DFT results

With transition-state theory on rev-vdW-DF2//r²SCAN+rVV10 (no better than guessing on published processes), we obtain for the initial uptake of tricarbonyl(trimethylenemethane)ruthenium with no inhibitor on bare tetragonal W2N(001), of the β-Mo2N type versus amorphous SiO2 with 4.1 OH per nm² (precursor at 10 Pa) (remark: this method missed its lab check on sticking probabilities; first steps on ideal surfaces, not a film's selectivity; one patch of a glass that a learned potential made; the limits are for a further step that takes 1 s or no time; the reference surface relaxed to a lower form; the slab has a lower form; this approach missed its lab check on selectivity; uptake on W2N(001) may be too high) a lower bound on log₁₀(r_W2N(001)/r_SiO2) at 250 °C of 7.9, a lower bound on log₁₀(r_W2N(001)/r_SiO2) at 350 °C of 7.5, an upper limit of log10 of the uptake rate on W2N(001) over that on SiO2 at 250 °C of 10.3 and an upper limit of log10 of the uptake rate on W2N(001) over that on SiO2 at 350 °C of 11.6.